Simulation summary

- TlCrF6 (R-3), neutral Xe in an interstitial position, 32-atom cell: PBEsol+DMFT largest lasting moment of a d shell in the paramagnet 2.940 μB, largest instantaneous moment of a d shell 3.029 μB
- Ba2MnS3 (Pnma): PBEsol+DMFT (remark: not the ground state) largest lasting moment of a d shell in the paramagnet 4.733 μB, largest instantaneous moment of a d shell 4.761 μB
- V4Fe5Ga (P4/mmm), (110) surface, 4.0 Å film: PBEsol+DMFT largest lasting moment of a d shell in the paramagnet 0.579 μB, largest instantaneous moment of a d shell 1.914 μB, mass enhancement of the quasiparticles 1.521
- CaLaCo4P4 (P4/mmm), (101) surface, 3.5 Å film: PBEsol+DMFT largest lasting moment of a d shell in the paramagnet 0.739 μB, largest instantaneous moment of a d shell 1.518 μB, mass enhancement of the quasiparticles 1.874
- K2NaCuF6 (Fm-3m): PBEsol+DMFT (remark: not the ground state) largest lasting moment of a d shell in the paramagnet 1.796 μB, largest instantaneous moment of a d shell 1.843 μB
- Fe6AlGe (P-6m2): PBEsol+DMFT largest lasting moment of a d shell in the paramagnet 1.582 μB, largest instantaneous moment of a d shell 2.239 μB
- Hf2MnIn (P4/mmm): PBEsol+DMFT largest lasting moment of a d shell in the paramagnet 0.162 μB, largest instantaneous moment of a d shell 1.778 μB, mass enhancement of the quasiparticles 1.120
- CrFeNi6 (P4/mmm), neutral Cr-on-Ni antisite defect (next to 4 Cr and 8 Ni), 32-atom cell: PBEsol+DMFT largest lasting moment of a d shell in the paramagnet 2.525 μB, largest instantaneous moment of a d shell 2.960 μB
- AgSnCrSe3 (Cmcm), (010) surface, 7.2 Å film: PBEsol+DMFT largest lasting moment of a d shell in the paramagnet 3.245 μB, largest instantaneous moment of a d shell 3.457 μB
- CrGaAl2 (I4/mmm): PBEsol+DMFT largest lasting moment of a d shell in the paramagnet 1.654 μB, largest instantaneous moment of a d shell 2.477 μB
- Fe3NiN (Pm-3m), Cu dopant on a Ni site, 1 in 8: PBEsol+DMFT largest lasting moment of a d shell in the paramagnet 1.416 μB, largest instantaneous moment of a d shell 2.192 μB
- Ni8Sb (I4/mmm), (001) surface, 7.2 Å film: PBEsol+DMFT largest lasting moment of a d shell in the paramagnet 0.462 μB, largest instantaneous moment of a d shell 1.027 μB, mass enhancement of the quasiparticles 2.601
- cubic TiAl3, In dopant on an Al site, 1 in 24: PBEsol+DMFT largest lasting moment of a d shell in the paramagnet 0.179 μB, largest instantaneous moment of a d shell 1.655 μB
- MnNi3Sn8 (P422): PBEsol+DMFT largest lasting moment of a d shell in the paramagnet 2.949 μB, largest instantaneous moment of a d shell 3.227 μB
- Li2ScMnS4 (P2/m), neutral S vacancy (next to 3 Li, 2 Mn and 1 Sc), 32-atom cell: PBEsol+DMFT largest lasting moment of a d shell in the paramagnet 4.450 μB, largest instantaneous moment of a d shell 4.497 μB
- NiAg8In5 (Amm2), Zn substituting for In (site 2 of 5), 10% Zn: PBEsol+DMFT largest lasting moment of a d shell in the paramagnet 0.159 μB, largest instantaneous moment of a d shell 0.972 μB
- ordered Hf0.875Ti0.125C (P4/mmm), neutral O in an interstitial position, 32-atom cell: PBEsol+DMFT largest lasting moment of a d shell in the paramagnet 0.031 μB, largest instantaneous moment of a d shell 1.475 μB
- CoNi5In2 (I4/mmm): PBEsol+DMFT largest lasting moment of a d shell in the paramagnet 1.237 μB, largest instantaneous moment of a d shell 1.681 μB, mass enhancement of the quasiparticles 2.909
- MnFe15 (Pm-3m), neutral Fe vacancy (site 1 of 4), 32-atom cell: PBEsol+DMFT largest lasting moment of a d shell in the paramagnet 3.027 μB, largest instantaneous moment of a d shell 3.349 μB
- FePt5 (P-62m), Zn dopant on a Fe site, 1 in 6: PBEsol+DMFT largest lasting moment of a d shell in the paramagnet 2.999 μB, largest instantaneous moment of a d shell 3.124 μB
- Cu2CdSnTe4 (I-42m), Mn substituting for Cd, 1 in 4: PBEsol+DMFT largest lasting moment of a d shell in the paramagnet 4.800 μB, largest instantaneous moment of a d shell 4.822 μB
- LiBa2RuO6 (R-3m): PBEsol+DMFT largest lasting moment of a d shell in the paramagnet 0.633 μB, largest instantaneous moment of a d shell 1.776 μB
- RhNi3Se8 (P-3m1), isolated sheet, 1 layer: PBEsol+DMFT largest lasting moment of a d shell in the paramagnet 0.036 μB, largest instantaneous moment of a d shell 1.207 μB, mass enhancement of the quasiparticles 1.033
- 2H-NbS2 (P6_3/mmc), I dopant on a S site, 1 in 16: PBEsol+DMFT largest lasting moment of a d shell in the paramagnet 0.219 μB, largest instantaneous moment of a d shell 1.693 μB